InGaZnO4 (IGZO) (P2/m), oxygen–gallium divacancy, with an ordered cation distribution, O site with local environment 2 Ga + 2 Zn, mean neighbour distance 2.03 Å, net spin moment 1 μB when the charge is +2 and 2 μB when it is +1, in a metastable geometry when it is +1
functional: DD-r²SCAN
remark: one charge is never the lowest (negative U); such values missed their lab check
relaxation energy (charge +2, from the geometry of charge +1): 1.52 eV
Huang Rhys factor (charge +2, from the geometry of charge +1): 64
effective phonon energy (charge +2, along the +2/+1 configuration coordinate): 21 meV
effective phonon energy (charge +1, along the +2/+1 configuration coordinate): 20 meV
emission width at 0 K (hole capture at charge +1): 0.50 eV

Mo(NH)(PF3)2(ad) → MoN(PF3)2(ad) + H(ad) on β-Mo2N(001) (Mo/N-terminated)
functional: harmonic transition-state theory on r²SCAN+rVV10//rev-vdW-DF2
remark: the same calculation in rev-vdW-DF2 missed its lab check on barriers
log10 of the forward rate constant in s⁻¹ (200 °C): 2.6
log10 of the forward rate constant in s⁻¹ (300 °C): 4.6
log10 of the forward rate constant in s⁻¹ (400 °C): 6.1
log10 of the backward rate constant in s⁻¹ (300 °C, per site at unit coverages): 5.1

silanol-terminated SiO2 (α-cristobalite, (101) face) with 4.9 single ≡Si–OH sites per nm², Al atom (bonded to 3 F, and to O of the surface) of intact adsorbed AlF3, at a coverage of 0.61/nm²
functional: HSE06 ΔSCF on r²SCAN+rVV10 geometries
remark: its lab check passed, but had no case like this; its calibration, in a metal, may not carry over
core-level Al 2p3/2 binding energy (from the vacuum level of the adsorbate-free surface, calibrated to one measured line): 81.21 eV

NH2 adsorbed on the Ru(10-15) surface precovered with 5.9 × 10^14 C2H5/cm², slab area 1.35 × 10⁻¹⁴ cm² per cell
functional: r²SCAN+rVV10//rev-vdW-DF2
remark: the same calculation in rev-vdW-DF2 missed its lab check on clean surfaces; the layer has a lower arrangement that the search missed; the search may have missed a lower arrangement of the layer
formation energy (against NH3(g) and H2(g)): -0.75 eV
change in adsorption energy from the clean surface (positive if weaker): 0.61 eV

the gas-phase dissociative ionization e⁻ + AlFI → AlF⁺ + I + 2 e⁻
functional: r²SCAN-D4//ωB97X-D3(BJ)
remark: not checked against measurements
thermochemical threshold energy at 0 K: 11.21 eV

amorphous ternary oxide containing indium and zinc in a mole ratio of 5 to 1, O atom (neighbours In at 2.07 Å (which has 6 O), In at 2.07 Å (5 O), In at 2.11 Å (6 O)), quenched, defect-free, sample ID 1
functional: HSE06 ΔSCF on r²SCAN geometries
remark: not checked against measurements; a learned potential made the glass
core-level O 1s binding-energy shift (relative to its element's mean in the defect-free film): -0.34 eV

bare monoclinic HfO2(-111), ordered monolayer of the carboxylic acid C13H23F3O2 (R-COOH → RCOO* + H*, R = 12,12,12-trifluorododecyl, H* on a surface anion), 4.58 molecules per nm², 2 per cell
functional: optB88-vdW on rev-vdW-DF2 geometries
remark: not checked against measurements
reaction energy per molecule (from the uncoated surface and the gas, negative if favourable): -3.30 eV

C6H6 adlayer on the Si-terminated C49-TiSi2(021) surface (a < c < b), slab area 1.9 × 10⁻¹⁴ cm² per cell
functional: optB88-vdW//rev-vdW-DF2
remark: not checked against measurements; the surface itself rearranges; at best metastable in rev-vdW-DF2; a forced packing, past saturation
mean adsorption energy per adsorbate (negative if bound) (3.2 per nm²): -0.29 eV

amorphous ternary oxide containing indium and zinc in a mole ratio of 1 to 2, Zn atom (with a share of the trapped electrons; neighbours O at 1.96, 2.06 and 2.07 Å; nearest metal In at 2.62 Å; 2.63 Å from the defect) at interstitial H (charge -1; as a hydroxyl; nearest metals Zn at 2.3 Å, Zn at 2.6 Å, Zn at 2.6 Å, Zn at 2.6 Å and Zn at 2.7 Å)
functional: LAK ΔSCF on r²SCAN geometries
remark: not checked against measurements; a learned potential made the glass; it may ionize in a larger cell; metals trap two of the electrons, and in HSE06 such forms are almost never as stable as charge +1; without the cell's charged background, about 0.2 eV higher per unit of positive charge
core-level Zn 2p binding-energy shift (relative to its element's mean in the defect-free film): -0.12 eV

a-InGaZnO (In:Ga:Zn = 3:1:1), O atom (bonded to 2 In, 1 Ga and 1 Zn at 1.88 to 2.28 Å) (the higher in coupling of 2 such), quenched, defect-free, sample ID 2
functional: r2SCAN
remark: such values missed their lab check; a learned potential made the glass
quadrupole coupling C_Q of ¹⁷O: 2.93 MHz
field-gradient asymmetry η: 0.57

OH- and H-covered (10-10) face of AlN (one OH on each topmost aluminum, one H on each topmost nitrogen), etch step *Al + *OH + HF(g) → *Al-F + H2O(g) (HF turning OH into H2O), simulation box with 0.93 nm² in-plane area
functional: HSE06-D3(BJ)//r²SCAN+rVV10
remark: not checked against measurements; the surface is metastable, as it has a lower form
activation barrier (from the adsorbed state): 0.37 eV
transition-state energy (relative to the separated reactants): -0.36 eV
reverse barrier (from the adsorbed products): 0.36 eV
overall barrier (largest rise from any state to a later one, desorption included): 0.37 eV

a (101) superlattice of rutile TiO2 and SnO2, 1 and 1 cation planes in turn, stress-free, space group Pc, the ideal rutile cell's axes, single domain at 0 K and fixed strain
functional: r²SCAN+rVV10 with PBEsol's Born charges and ε∞
remark: this method missed its lab check; the cell is polar, so this may be a frozen ferroelectric's response; undoped rutile TiO2 comes out much too soft
lowest principal static permittivity: 22.8
middle principal static permittivity: 50.2
highest principal static permittivity: 58.1